DFT results

DFT (LDA) run on NiCoGeSi, (001)-oriented film, ~9 Å thick, indexed on the ordered crystal's axes finished: electron work function = 4.7 eV
DFT-PBEsol run on monoclinic ReMoS2Se2 (#8), atomically thin sheet, layer number N = 1 (remark: doubtful) finished: electron work function = 4.2 eV
DFT-PBEsol run on tetragonal ZnMg2S3 (#119) finished: maximum phonon frequency at Γ (simulation cell) = 393.0 1/cm
DFT-r2SCAN run on monoclinic ordered Al0.6Ga0.4As0.2Sb0.8 (#8) finished: calculated energy gap = 0.9 eV
DFT-PBEsol run on Mo3Se2S4, atomically thin sheet (remark: doubtful: it includes the strain energy of another functional's geometry) finished: E_f = -0.9 eV per atom
WC run on cubic Sn2Au (111) (#225), 3.9 Å thick film (remark: doubtful: it includes the strain energy of another functional's geometry) finished: surface formation energy = 0.4 J m-2
DFT-PBE run on rhombohedral SnPbSSe (11-20) (#160), 8.5 Å thick film finished: electron affinity χ = 3.5 eV
HSE06@PBE run on monoclinic SnCdCl4 (#12) finished: calculated energy gap = 3.8 eV
DFT-PBEsol run on rhombohedral ordered CdS0.5Se0.5 (#160), substitutional antimony on the selenium site (Sb_Se), 25% Sb doping finished: calculated occupied-unoccupied gap = 0.000 eV
DFT-PBEsol run on orthorhombic ordered Sn0.25Si0.75O2 (#47) finished: average volume per atom = 9 Å^3/atom
DFT-PBEsol run on TlIn2P3 (P3m1), (11-20) surface, 6.3 Å film finished: electron affinity χ = 4.5 eV
DFT (LDA) run on hexagonal Mo3NbS8 (#187), neutral interstitial hydrogen (H_i), 36-atom supercell, elemental reference states (remark: doubtful: it includes the strain energy of another functional's geometry) finished: formation energy E_f = 1.0 eV
DFT-PBEsol run on orthorhombic CrLi3O4 (#31), neutral lithium-on-chromium antisite defect (Li_Cr), periodic cell with 32 atoms finished: net spin magnetization integrated over the cell = 0.999 μ_B, largest single-site spin moment (m_max) = 0.544 μ_B
DFT-PBE run on rhombohedral SiC (11-20) (#166), 10.8 Å thick film finished: electron work function = 4.8 eV; vs experiment: SiC (phase not stated): work function = 3.5 eV (effective Richardson value, thermionic emission)
PBE+D3(BJ) run on monoclinic MoTiS4 (#6) finished: E_f = -1.1 eV per atom
DFT-PBE run on CdZnTe2 (P3m1), (11-20) surface, 4.4 Å film finished: calculated minimum direct energy gap = 2.587 eV